{"compound": "h-BN", "method": "a calculation of masses (PBEsol's bands fitted to HSE06's, without spin-orbit coupling)", "electron complexity factor (HSE06)": 7.6, "density of states effective mass for electrons mde with the HSE06 hybrid functional [m0]": 2.41, "me* (HSE06, lightest direction) [m0]": 0.45, "HSE06 electron effective mass along the heaviest direction [m0]": 2.62, "minimum vertical separation between the two lowest conduction bands near the CBM (HSE06) [eV]": 1.22, "assured Nv*K* for electrons (HSE06)": 7.6}
{"compound": "CaCd2P2", "space_group": "P-3m1", "method": "HSE", "electron complexity factor (HSE06)": 0.9, "density of states effective mass for electrons mde with the HSE06 hybrid functional [m0]": 0.14, "me* (HSE06, lightest direction) [m0]": 0.14, "HSE06 electron effective mass along the heaviest direction [m0]": 0.19, "minimum vertical separation between the two lowest conduction bands near the CBM (HSE06) [eV]": 0.19, "assured Nv*K* for electrons (HSE06)": 0.9}
{"compound": "Mg2 Sb2 Sr1", "space_group": "P-3m1", "method": "a calculation of masses (PBEsol's bands fitted to HSE06's, without spin-orbit coupling)", "electron complexity factor (HSE06)": 6.4, "density of states effective mass for electrons mde with the HSE06 hybrid functional [m0]": 1.06, "me* (HSE06, lightest direction) [m0]": 0.22, "HSE06 electron effective mass along the heaviest direction [m0]": 1.28, "minimum vertical separation between the two lowest conduction bands near the CBM (HSE06) [eV]": 1.17, "assured Nv*K* for electrons (HSE06)": 6.4}
{"compound": "bulk Janus 2H-MoSeS", "method": "a calculation of masses (PBEsol's bands fitted to HSE06's, with spin-orbit coupling)", "electron complexity factor (HSE06)": 8.6, "density of states effective mass for electrons mde with the HSE06 hybrid functional [m0]": 3.00, "me* (HSE06, lightest direction) [m0]": 0.55, "HSE06 electron effective mass along the heaviest direction [m0]": 1.74, "minimum vertical separation between the two lowest conduction bands near the CBM (HSE06) [eV]": 0.02, "assured Nv*K* for electrons (HSE06)": 5.1}
{"compound": "N2 Sr2 Zn1", "space_group": "I4/mmm", "method": "HSE", "electron complexity factor (HSE06)": 1.1, "density of states effective mass for electrons mde with the HSE06 hybrid functional [m0]": 0.40, "me* (HSE06, lightest direction) [m0]": 0.21, "HSE06 electron effective mass along the heaviest direction [m0]": 0.61, "minimum vertical separation between the two lowest conduction bands near the CBM (HSE06) [eV]": 1.48, "assured Nv*K* for electrons (HSE06)": 1.1}
{"compound": "Zn2GeSe4", "space_group": "I-42m", "method": "a calculation of masses (PBEsol's bands fitted to HSE06's, with spin-orbit coupling)", "electron complexity factor (HSE06)": 1.3, "density of states effective mass for electrons mde with the HSE06 hybrid functional [m0]": 0.45, "me* (HSE06, lightest direction) [m0]": 0.33, "HSE06 electron effective mass along the heaviest direction [m0]": 0.55, "minimum vertical separation between the two lowest conduction bands near the CBM (HSE06) [eV]": 0.93, "assured Nv*K* for electrons (HSE06)": 0.9}
{"compound": "beta-SnS", "space_group": "Cmcm", "method": "a calculation of masses (PBEsol's bands fitted to HSE06's, without spin-orbit coupling)", "electron complexity factor (HSE06)": 2.5, "density of states effective mass for electrons mde with the HSE06 hybrid functional [m0]": 0.37, "me* (HSE06, lightest direction) [m0]": 0.08, "HSE06 electron effective mass along the heaviest direction [m0]": 0.95, "minimum vertical separation between the two lowest conduction bands near the CBM (HSE06) [eV]": 2.65, "assured Nv*K* for electrons (HSE06)": 2.5}
{"compound": "ZnGe2As2S2", "space_group": "P-3m1", "method": "a calculation of masses (PBEsol's bands fitted to HSE06's, without spin-orbit coupling)", "electron complexity factor (HSE06)": 8.2, "density of states effective mass for electrons mde with the HSE06 hybrid functional [m0]": 1.22, "me* (HSE06, lightest direction) [m0]": 0.26, "HSE06 electron effective mass along the heaviest direction [m0]": 0.44, "minimum vertical separation between the two lowest conduction bands near the CBM (HSE06) [eV]": 0.70, "assured Nv*K* for electrons (HSE06)": 8.2}
{"compound": "GePH", "space_group": "P3m1", "method": "a calculation of masses (PBEsol's bands fitted to HSE06's, with spin-orbit coupling)", "electron complexity factor (HSE06)": 8.1, "density of states effective mass for electrons mde with the HSE06 hybrid functional [m0]": 1.18, "me* (HSE06, lightest direction) [m0]": 0.23, "HSE06 electron effective mass along the heaviest direction [m0]": 0.69, "minimum vertical separation between the two lowest conduction bands near the CBM (HSE06) [eV]": 1.29, "assured Nv*K* for electrons (HSE06)": 8.1}